| crystal | symmetry | system | functional | remark | defect formation energy [eV] |
|---|---|---|---|---|---|
| Zr4PtCu | P4/mmm | neutral Cu vacancy (V_Cu), 24-atom supercell, referenced to the pure elements | SevenNet-0 (machine-learned potential) | - | 1.14 |
| TiPt4S4Se6 | P3m1 | neutral Ti interstitial (Ti_i), 45-atom supercell, referenced to the pure elements | SCAN+rVV10 | doubtful: it includes the strain energy of another functional's geometry | -1.41 |
| Sc2CoNiGa10 | P4/mmm | neutral C interstitial, 28-atom cell, from the pure elements | PET-MAD-S 1.6 (machine-learned potential) | - | 1.72 |
| K4PtP2 | R-3m | neutral Pt-on-P antisite (Pt_P), 28-atom supercell, referenced to the pure elements | PET-OMat-S (machine-learned potential) | - | 1.40 |
| CaRuBi2O8 | P2/m | neutral Bi vacancy (V_Bi), 24-atom supercell, referenced to the pure elements | GGA-PBEsol | - | 5.66 |
| CdSnSiO5 | C2/c | neutral Si-on-Sn antisite (Si_Sn), 48-atom supercell, referenced to the pure elements | PET-OMat-S (machine-learned potential) | - | -2.07 |
| In4Al3P4As3 | P1 | neutral In vacancy (V_In) (site 1 of 4), 28-atom supercell, referenced to the pure elements | r2SCAN+D3(BJ) | doubtful: it includes the strain energy of another functional's geometry | 4.49 |
| Zr3Au2Al | I41/amd | neutral Al-on-Au antisite, 48-atom cell, from the pure elements | PET-OMAD-S (machine-learned potential) | - | -0.04 |
| V3Ni4Si4 | Immm | neutral vanadium vacancy (Vac_V) (6-fold site), 33-atom supercell, referenced to the pure elements | LDA | doubtful: it includes the strain energy of another functional's geometry | 1.50 |
| NaY2AgSe4 | P2/m | neutral Se vacancy (V_Se) (next to 1 Ag, 2 Na and 3 Y), 32-atom supercell, referenced to the pure elements | MACE-MPA-0+D3(BJ) (machine-learned potential) | - | 3.49 |
| Sc7P3 | P63mc | neutral P vacancy, 40-atom cell, Sc-rich | GGA-PBEsol | - | 0.72 |
| Na4CoO4 | P-1 | neutral Na vacancy (V_Na) (site 1 of 4), 36-atom supercell, referenced to the pure elements | r2SCAN+rVV10 | not the ground state; doubtful: it includes the strain energy of another functional's geometry | 3.54 |
| Sr2IrGe | Amm2 | neutral Ir vacancy, 32-atom cell, from the pure elements | MACE-MPA-0 (machine-learned potential) | - | 0.76 |
| Rh2PtIn | P4/mmm | neutral Rh-on-In antisite (Rh_In), 32-atom supercell, referenced to the pure elements | r²SCAN | - | 1.10 |
| SnSi3C | R3m | neutral Si vacancy (V_Si) (site 1 of 6), 40-atom supercell, referenced to the pure elements | PET-OMAD-S (machine-learned potential) | - | 2.52 |
| HPbOI | C2/m | neutral F interstitial, 32-atom cell, from the pure elements | PET-MAD-S 1.6 (machine-learned potential) | doubtful: it includes the strain energy of another functional's geometry | -1.17 |